DFT results

LAK on r²SCAN geometries gives an O atom (bonded to 4 Zn; 2.90 Å from the defect) at an O vacancy (charge 0; the missing O was bonded to 1 In and 3 Zn; nearest metals Zn at 1.6 Å, Zn at 1.8 Å, Zn at 1.8 Å, In at 2.6 Å and Zn at 3.1 Å) in amorphous indium zinc oxide with an atomic In:Zn ratio of 1:3 (remark: such values missed their lab check; a learned potential made the glass) a ¹⁷O C_Q of 0.89 MHz. ωB97M-V/SMD//B3LYP-D4 predicts that the wet-etch step in which aqueous OH⁻ and N(CH3)4⁺ together break the Ge-Si bond of the SiGe model GeH2(OH)-SiH3 (associative route in 1 M pre-associated etchant with 3 extra explicit solvent waters) (remark: this method missed its lab check) has a relative electronic energy of the pre-reactive complex (separated reactants set to zero) of -52.5 kJ/mol, an electronic energy of the first saddle point (Ge–O bond making with H transfer) relative to the separated-reactant asymptote of -25.0 kJ/mol, an electronic energy ΔE of the first intermediate (an adduct) with the separated reactants as zero of -43.4 kJ/mol, an electronic energy change from the isolated reactants to transition state 2 (Ge-Si bond dissociation) of 18.4 kJ/mol, an electronic energy ΔE of intermediate 2 (after bond scission, with a new group bound to the centre) referenced to the free reactants of 3.2 kJ/mol and an electronic energy of the hydrogen-transfer transition state (TS3) referenced to the infinitely separated reactants of 34.9 kJ/mol.